H2 on Ru(0001) at an initial Cp coverage of 2.5 nm⁻², 1.59 nm² cell / rev-vdW-DF2 (remark: this method missed its lab check on clean surfaces; an adsorbed state may be short-lived; it may split as it lands; the clean surface's cell may differ in width) / change in adsorption energy from the clean surface (positive if weaker) 0.10 eV
MoOCl4 on NH-precovered Mo(110) (10.7 NH/nm²), 1.12 nm² cell / r2SCAN+rVV10//rev-vdW-DF2 (remark: the same calculation in rev-vdW-DF2 missed its lab check on clean surfaces; the layer rearranges into a higher form than its reference, and a lower one may exist; an adsorbed state may be short-lived; it may split as it lands) / change in adsorption energy from the clean surface (positive if weaker) 2.75 eV
Ir(CH3C(O)CC(CH3)O)(acac)2 adsorbed on Ir(111) precovered with 15.5 Si per nm², 1.61 nm² cell, acac: acetylacetonate / optB88-vdW//rev-vdW-DF2 (remark: the same calculation in rev-vdW-DF2 missed its lab check on clean surfaces; an adsorbed state may be short-lived; it binds differently on the clean surface) / change in adsorption energy from the clean surface (positive if weaker) 0.17 eV
Rh(C2H4)2(acac) adsorbed on Rh(211) precovered with 11.2 B per nm², 1.78 nm² cell, acac: acetylacetonate / optB88-vdW//rev-vdW-DF2 (remark: the same calculation in rev-vdW-DF2 missed its lab check on clean surfaces; it binds differently on the clean surface) / change in adsorption energy from the clean surface (positive if weaker) -0.04 eV
Ru(chd)(CO)3 adsorbed on Al-terminated RuAl(100) precovered with 14.9 Al per nm², 1.61 nm² cell, chd: 1,3-cyclohexadiene / optB88-vdW//rev-vdW-DF2 (remark: the same calculation in rev-vdW-DF2 missed its lab check on clean surfaces; the surface itself rearranges; the layer is metastable; it binds differently on the clean surface) / change in adsorption energy from the clean surface (positive if weaker) 0.19 eV
Al(CH3)2Cl on Al-terminated θ-CuAl2(001) with 10.9 preadsorbed N atoms per nm², 1.46 nm² cell / rev-vdW-DF2 (remark: this method missed its lab check on clean surfaces; the surface itself rearranges; may include a further rebuilding of the surface; it binds differently on the clean surface) / change in adsorption energy from the clean surface (positive if weaker) -0.86 eV
Mo(N(CH3)2)4 adsorbed on Si-terminated tetragonal MoSi2(112) precovered with 3.6 N(CH3)2 per nm², 1.65 nm² cell / optB88-vdW//rev-vdW-DF2 (remark: the same calculation in rev-vdW-DF2 missed its lab check on clean surfaces; an adsorbed state may be short-lived; it binds differently on the clean surface) / change in adsorption energy from the clean surface (positive if weaker) 0.87 eV